Calculated properties

cubic Br15PtZr6 (space group #229) / r²SCAN+rVV10 / bare intraband plasma frequency ħω_p: 1.14 eV / lowest plasmon frequency: 19.27 eV / solar absorptance α_s (opaque): 79 % / fraction of daylight transmitted by a 10-nm-thick film: 73 % / mean ε2 over 800–2500 nm (interband only, no Drude term): 0.61